| crystal | symmetry | case | functional | remark | cleavage energy [J/m2] |
|---|---|---|---|---|---|
| 3R graphite (C) | - | free-standing 2D crystal, layer number N = 1 | non-SCC DFTB+LJ (tight binding) | doubtful: it includes the strain energy of another functional's geometry | 0.54 |
| SrH$_4$O$_3$ | Pmc2$_1$ | free-standing 2D crystal, number of layers: 2 | MACE-MPA-0+D3(BJ) (machine-learned potential) | - | 1.24 |